We ran r²SCAN on an Au4 Mg1 Y1 Zn2(11-20) slab (R-3m) (11.2 Å film) and found that its surface energy per unit area is 1.08 J/m2.

We ran PBEsol on an Ag1 B1 O4 Zn2(1 0 0) slab (I-42m) (11.8 Å film) and found that its surface energy per unit area is 1.45 J/m2.

When an inverse perovskite Sr3GeO(0 0 1) slab (Pnma) (14.1 Å film) is calculated with PBEsol+D3 (remark: doubtful: it includes the strain energy of another functional's geometry), the surface energy per unit area is 0.98 J/m2.

We ran r²SCAN on a Mo1 Ni2 Si3(11-20) slab (R3m) (7.5 Å film) and found that its surface energy per unit area is 1.93 J/m2.

We ran OFR2 on a Pt1 Sr1 Zn1(0 1 0) slab (Pnma) (8.9 Å film) (remark: doubtful: it includes the strain energy of another functional's geometry) and found that its surface energy per unit area is 0.96 J/m2.

When a N1 Zn1 Zr3(1 1 0) slab (Cmcm) (12.7 Å film) is calculated with CHGNet 0.3.0 (machine-learned potential), the surface energy per unit area is 1.21 J/m2.

We ran HSE06 on a Ca1 Cl3 Rb1(1 0 1) slab (P4/mbm) (6.5 Å film) and found that its surface energy per unit area is 0.22 J/m2.

We ran r²SCAN on a Bi2 Hf3 P2 Zr1(11-20) slab (P3m1) (5.7 Å film) and found that its surface energy per unit area is 1.44 J/m2.

When the (010) surface of Ba2SrWO6 (C2/m) (6.0 Å film) is calculated with r²SCAN, the surface energy per unit area is 0.86 J/m2.

We ran MACE-MPA-0 (machine-learned potential) on a Co4 Sc5 Sn1(1 1 0) slab (P4/mmm) (8.7 Å film) and found that its surface energy per unit area is 1.34 J/m2.

We ran HISS on an In2 Pt3 Sb1(0 1 0) slab (Cmcm) (10.6 Å film) (remark: doubtful: it includes the strain energy of another functional's geometry) and found that its surface energy per unit area is 1.02 J/m2.

We ran PBEsol on an Ag1 Ba1 Ga1 Mg2(1 0 0) slab (I4mm) (7.0 Å film) and found that its surface energy per unit area is 0.78 J/m2.

When a Ga1 Mn2 Mo1(1 1 0) slab (P4/mmm) (6.3 Å film) is calculated with r²SCAN (remark: doubtful), the surface energy per unit area is 1.67 J/m2.

When a Cu1 In1 Sn1(11-20) slab (R-3m) (8.9 Å film) is calculated with HSE06 (remark: doubtful: it includes the strain energy of another functional's geometry), the surface energy per unit area is 0.57 J/m2.

When a Pd2 Pt1 Zn3 Zr3(10-10) slab (P-62m) (6.2 Å film) is calculated with PBEsol, the surface energy per unit area is 2.05 J/m2.

We ran r²SCAN on a Ca4 O5 Zn1(1 1 0) slab (I4) (10.4 Å film) and found that its surface energy per unit area is 1.30 J/m2.